Computed values

LiAgBr2 [I-42d]; a fit to the RPA's screening (on r2SCAN's bands); inverse range of the screening: 1.20 Å⁻¹
Ag2ICl [P3m1]; r2SCAN+rVV10; formation energy: -0.40 eV per atom
rhombohedral AgVF6 [R-3]; G0W0 with spin-orbit coupling; calculated band gap: 3.04 eV
cubic potassium bismuthide, temperature: 300; PET-OMAD, anharmonic (SCPH) (on a structure that the potential relaxed and DFT didn't); lowest static frequency in the superlattice at 300 K by SCPH in a learned potential: 14 cm⁻¹; static frequency of the softest mode that doubles the cell at 300 K by SCPH in a learned potential: 14 cm⁻¹; static frequency of the lowest optical mode at Γ, if it's polar, at 300 K by SCPH in a learned potential: 53 cm⁻¹; anharmonicity σ at 300 K by SCPH in a learned potential: 0.38; vibrational free energy at 300 K by SCPH in a learned potential: -90.1 meV per atom; temperature from which it is stable by SCPH in a learned potential: 110 K
Li2Tl2SiO4 [I-42m]; r2SCAN meta-GGA; formation energy: -1.94 eV per atom
tetragonal RbAgTe [P4/nmm]; HSE06+D3; volume: 30.3 Å³ per atom
rhombohedral Al3CrO4(OH)4 [R3m]; r2SCAN+rVV10; magnetic moment: 0.00 μB per atom
rhombohedral TlAgSb2Te4 [R-3m]; r2SCAN meta-GGA; formation energy: -0.17 eV per atom